Computed values

Calculations on an O atom (bonded to 1 Ga and 2 Zn; 3.96 Å from the defect) at an O vacancy holding one H (charge +1; as H on metal; the missing O was bonded to 2 Ga and 1 Zn; nearest metals Zn at 2.0 Å, Ga at 2.5 Å, Ga at 3.3 Å, In at 3.6 Å and In at 3.7 Å) in amorphous InGaZnO4 of low density (4.75 g/cm³) with HSE06 on r2SCAN geometries (remark: such values missed their lab check; a learned potential made the glass; includes a lasting rearrangement of the glass) yield a ¹⁷O C_Q of 5.10 MHz.